DFT results

- cubic Ni7Sn (Fm-3m, cubic), neutral Ni on the Sn site (NiSn), cell size N_atoms = 32: DFT-r2SCAN mean outward shift of the defect site's first shell of neighbours -0.076 Å, largest shift of a host atom 0.076 Å
- trigonal GaAl2N2As (P3m1, trigonal), neutral vacant N site (VN) (site 1 of 4), cell size N_atoms = 48: DFT-r2SCAN mean outward shift of the defect site's first shell of neighbours -0.193 Å, largest shift of a host atom 1.012 Å
- hexagonal CoPtNi6 (P-6m2, hexagonal), neutral vacant Ni site (VNi) (site 2 of 2), cell size N_atoms = 24: DFT-PBEsol mean outward shift of the defect site's first shell of neighbours -0.023 Å, largest shift of a host atom 0.076 Å
- monoclinic SrGeSe3 (C2/m, monoclinic), neutral vacant Sr site (VSr), cell size N_atoms = 30: DFT-r2SCAN mean outward shift of the defect site's first shell of neighbours 0.113 Å, largest shift of a host atom 1.543 Å